First-principles data

amorphous InGaZnO4 of low density (5.24 g/cm³), O atom (bonded to 3 In; 2.48 Å from the defect) at interstitial H (charge +1; as a hydroxyl; nearest metals Zn at 2.4 Å, In at 2.6 Å, Zn at 2.6 Å, Zn at 2.8 Å and In at 2.9 Å) by HSE06 on r2SCAN geometries (remark: such values missed their lab check; a learned potential made the glass) => quadrupole coupling C_Q of ¹⁷O 5.28 MHz